Computed values

## BN (F-43m), Ni substituting for B, 1 in 27
r2SCAN+rVV10 results
net spin magnetisation per cell: 3 μ_B
maximum spin magnetic moment on a single atom: 1.560 μ_B

## RbLaS2 (R-3m), neutral vacant La site, 28-atom supercell
DFT (PBEsol) results
net spin magnetisation per cell: 3 μ_B
maximum spin magnetic moment on a single atom: 0.196 μ_B

## In<sub>4</sub>Al<sub>2</sub>P<sub>3</sub>As<sub>3</sub> (P3m1, #156), neutral antisite P on the Al sublattice (P<sub>Al</sub>) (site 1 of 2), calculated in a cell of 48 atoms
hybrid DFT (HSE06) results
remark: doubtful
net spin magnetisation per cell: 0.000 μ_B

## orthorhombic AgCNS (Pnnm), Co substituting for Ag, 1 in 8
DFT (r2SCAN) results
net spin magnetisation per cell: 2 μ_B
maximum spin magnetic moment on a single atom: 1.742 μ_B

## Y2LuAlO6 (R-3), neutral H interstitial, 30-atom cell
r2SCAN+D3(BJ)-ATM results
net spin magnetisation per cell: 1 μ_B
maximum spin magnetic moment on a single atom: 0.155 μ_B

## CaSnAs2O8 (C2/m), neutral Ca vacancy, 48-atom cell
DFT (PBEsol) results
net spin magnetisation per cell: 2 μ_B
maximum spin magnetic moment on a single atom: 0.329 μ_B

## NaLi2CrO4 (I-42m), Mg substituting for Na, 1 in 4
DFT (r2SCAN) results
net spin magnetisation per cell: 5 μ_B
maximum spin magnetic moment on a single atom: 1.239 μ_B

## BaTa2O6 (P4/mmm), neutral O vacancy (6-fold site), 36-atom cell
MS-PBEl results
remark: doubtful: the moment doesn't fit the electron count, so bands are partly filled on this k-mesh
net spin magnetisation per cell: 1.505 μ_B
maximum spin magnetic moment on a single atom: 0.098 μ_B